Calculated properties

Q: What does HSE06 on r²SCAN geometries give for a Zn atom (bonded to 5 O; to 4 O without the defect; 3.19 Å from the defect) at an O vacancy holding one H (charge +1; as H on metal; the missing O was bonded to 1 In, 2 Ga and 1 Zn; nearest metals Zn at 2.0 Å, Ga at 2.2 Å, In at 2.3 Å, Zn at 3.3 Å and Ga at 3.4 Å) in amorphous form of InGaZnO₄ (remark: such values missed their lab check; a learned potential made the glass; includes a lasting rearrangement of the glass)?
A: The ⁶⁷Zn quadrupole coupling C_Q (eQV_zz/h) is 19.1 MHz.